We ran PBEsol on HSE06 geometries on a vacancy of In in bixbyite In2O3 [Ia-3] (charge +1, spin 1, on the In site with 6 O at a mean 2.19 Å, about C1 symmetry, nucleus: In with 6 O at 2.07 to 2.29 Å, 2.29 Å from the atom with the most spin) (remark: a lower, rearranged state exists; the state is in doubt; the isotropic part lacks core polarization) and found that its A_iso(¹¹⁵In) is -53.0 MHz and its anisotropic ¹¹⁵In hyperfine interaction constant b (A∥ = a + 2b) is -0.38 MHz. When Al on Ga's site next to Zn on Ga's site in InGaZnO4 [P2/m] (Ga and Zn ordered in rows, charge 0, spin 1/2, about Cs symmetry, nucleus: In with 6 O at 2.15 to 2.27 Å, 3.12 Å from the atom with the most spin) is calculated with r²SCAN on HSE06 geometries (remark: the isotropic part lacks core polarization), the A_iso(¹¹⁵In) is -17.5 MHz and the anisotropic ¹¹⁵In hyperfine interaction constant b (A∥ = a + 2b) is -0.45 MHz.